First-principles data

crystal	symmetry	theory	density of states within about 0.4 eV of the Fermi level [states/eV per atom]
Ba4Cu3O6Se	Im-3m, #229	r2SCAN meta-GGA	0.157